At the rev-vdW-DF2//r2SCAN+rVV10 level, the reaction F* + Hf(NMe2)4 → NMe2* + HfF(NMe2)3 (Hf(NMe2)4 = tetrakis(dimethylamido)hafnium) on F-terminated TiN(111) (a full F monolayer on the sites of the next N layer) (A = 0.93 nm² per cell) (remark: r2SCAN+rVV10 missed its lab check on barriers; crowded by its periodic images; the saddle may be that of another motion) shows an energy barrier with respect to the adsorbed state of 1.77 eV and a ΔE‡ relative to the separated reactants of 1.21 eV.
According to ωB97M-V//r2SCAN+rVV10, the reaction Si2H6 → SiH2(SiH3)* + H* on amorphous HfO2 film surface with an areal OH density of 6.7/nm² (A = 1.19 nm² per cell) (remark: r2SCAN+rVV10 missed its lab check on barriers; a lower path may exist; one patch of a glass that a learned potential made; other bonds change too; the saddle may be that of another motion) has an energy barrier with respect to the adsorbed state of 1.14 eV and a ΔE‡ relative to the separated reactants of 0.47 eV.